Calculated properties

Calculations on a (010)-oriented α-O4SnW surface (top layer a half layer of Sn, then O, from the bulk band edges) with r²SCAN yield an ionisation energy of 5.20 eV.

Calculations on a (0001)-oriented Ta6Zn7 surface (space group R-3m) (top layer Ta, then Zn and, on the other side, top layer 3 Zn, then Ta) with r²SCAN yield an average surface energy of 2.25 J m-2 and an isotropic part of the mean tensile surface stress of 2.4 N/m.

With r²SCAN with HSE06 band edges, we obtain for C_{N} in N2SrTi (space group P4/nmm) (2a position (0.75, 0.25, 0), optimal growth conditions for forming this defect) a formation energy ΔE_f with the Fermi level at the center of the bandgap of 1.54 eV.

With r²SCAN, we obtain for a (001)-oriented B2Eu2GeO8 surface (space group Pbcn) (top layer B, then a half layer of Ge, 2 O and O, from the bulk band edges) an electron affinity of 6.65 eV.